bct Si [I4/mmm], at a pressure of 6 GPa
functional: HSE06
ΔV/V0: -5.729 %

ScHfRuPt [F-43m]
functional: LDA
atomic volume: 16.4 Å³/atom

CH5NO2 [Pc], at a pressure of 2 GPa
functional: PET-MAD-S 1.6+D3(BJ) (machine-learned potential)
lowest zone-center optical phonon frequency (negative if imaginary): 51.65 cm^-1

NbSiBi [P4/nmm]
functional: BLYP
electronic density of states near the Fermi level (within about 0.2 eV): 0.401 states/eV per atom

FeAl [Pm-3m]
functional: r²SCAN
remark: without LO-TO splitting
highest Γ-point phonon frequency: 365 cm^-1

Mg2HgZnSe4 [R3m]
functional: r²SCAN
remark: without LO-TO splitting
highest Γ-point phonon frequency: 320 cm^-1

D022 VAl3 [I4/mmm]
functional: HSE06
remark: without LO-TO splitting
highest Γ-point phonon frequency: 400 cm^-1

ZnIn4N4S [R3m], (0001) plane strained biaxially by +2%
functional: PBEsol
calculated band gap Eg: 0.00 eV